Compound; Space group; System; Functional; Remark; Result
WAlO₄; C2/m; bromine-on-oxygen substitution (site 2 of 3), 1/24 substitution; BEEF-vdW; -; "calculated widest DOS gap near the Fermi level EF 0.761 eV; calculated HOMO-LUMO energy gap ΔEHL 0.174 eV"
V₄W; R3̄m; -; DFT (PBEsol); -; bulk modulus B0 219 GPa
NaBa₃SrTa₃O₁₂; R3̄m; -; r2SCAN meta-GGA; doubtful: the cell and its end members may not have kept one structure; enthalpy of mixing ΔH_mix from the Im3̄m end members NaBa₄Ta₃O₁₂ and NaSr₄Ta₃O₁₂ 1.956 meV atom⁻¹
Ta₁₀Ga₆C; P3̄1m; germanium-on-gallium substitution, 1/12 substitution; MACE-MPA-0 (machine-learned potential); -; energy of substitution -0.3 eV
Ti₂In₃; P4/m; (110) surface plane, t_film = 9.5 Å; DFT-LDA; -; work function φ 4.2 eV
Pt₅SSe₉; P3m1; neutral missing selenium atom (site 9 of 9), supercell of 60 atoms; HSE03; -; near-Fermi-level density of states (DOS, window half-width ≈ 0.4 eV) 0.167 states/eV per atom
Ca₃Hg₂As₂P₂; Cm; -; DFT-LDA; doubtful: it includes the strain energy of another functional's geometry; enthalpy of mixing ΔH_mix from the C2/m end members Ca₃Hg₂As₄ and Ca₃Hg₂P₄ 7.478 meV atom⁻¹
IrIn₂; Fm3̄m; neutral antisite iridium on the indium sublattice, iridium-rich, 24 atoms/cell; HSE06 hybrid DFT; doubtful: it includes the strain energy of another functional's geometry; ΔEf 1.5 eV
Mn₂ZrGe₂; I4/mmm; (100) surface plane, t_film = 5.6 Å; PBEsol+DMFT; -; calculated energy band gap 0.0 eV
Ca2Au6Sb; P-3m1; (10-10) surface, 16.5 Å film; HSE06 hybrid DFT; -; work function φ 3.8 eV
LaPdNiSb₂; P4/nmm; neutral missing palladium atom, supercell of 30 atoms; r2SCAN meta-GGA; -; "average outward relaxation of the first-neighbor shell around the defect -0.059 Å; greatest distance moved by any host atom 0.060 Å"
In₃Ag₅; Amm2; -; PET-OMat-S (machine-learned potential); -; "transverse sound velocity vt of the polycrystalline aggregate 1.421 km s⁻¹; Debye temperature (elastic) 176.0 K"